{"compound": "the product complex of the gas-phase protolysis HfF4 + HBr → HfBrF3 + HF", "system": "singlet", "method": "ωB97X-D3(BJ)", "separation of the hydrogen and fluorine atoms between which the reaction forms a bond [Å]": 0.95, "Mayer bond order of the H–F bond formed in the reaction": 0.88}